Computed values

With r²SCAN, we obtain for the oxygen–tungsten complex (O_i–W_Hf) in HfZrO4 (space group Pc) (polar ortho. phase, Hf and Zr (001) planes stacked alternately, O site of coordination number 3, net charge 0, C1 defect symmetry) a d(O–W) at the defect of 1.822 angstrom and a net spin magnetic moment of 0 μB.